Calculated properties

Q: What does B2GP-PLYP-D3(BJ)//ωB97X-D3(BJ) give for the gas-phase ion-pair formation e⁻ + InMe(OH)2 → In(OH)2⁻ + CH3⁺ + e⁻ (remark: not checked against measurements)?
A: The thermochemical reaction threshold ΔE(0 K) is 9.95 eV.

Q: What does CCSD(T)//ωB97X-D3(BJ) give for the gas-phase dissociative electron attachment e⁻ + SiFBr2 → SiFBr + Br⁻ (remark: not checked against measurements)?
A: The thermochemical reaction threshold ΔE(0 K) is -1.26 eV.

Task: estimate the CCSD(T)//ωB97X-D3(BJ) result for the gas-phase electron-impact dissociative ionization RuF5 + e⁻ → F⁺ + RuF4 + 2e⁻ (remark: not checked against measurements; some of this molecule's thresholds have a large triples correction).
Answer: thermochemical reaction threshold ΔE(0 K) 19.80 eV

Q: What does PBE0-D3(BJ)//ωB97X-D3(BJ) give for the gas-phase dissociative electron attachment e⁻ + SiCpCl → SiCp⁻ (rearranged) + Cl (remark: not checked against measurements; a ground state's spin is unsure)?
A: The thermochemical reaction threshold ΔE(0 K) is 3.86 eV.